Simulation summary

| Compound | System | Theory | Remark | Energy of the +1/0 transition level relative to the valence-band edge of GaN [eV] | Energy of the 0/-1 transition level relative to the valence-band edge of GaN [eV] |
|---|---|---|---|---|---|
| N dangling bond (backed by two Si) near the interface of Si3N4 on GaN(1-100) | 3.4 Å deep in a-Si$_{3}$N$_{4}$, measured from interface 2 | HISS | one site in one model; the same calculation in HSE06 missed its lab check | 2.34 | 2.69 |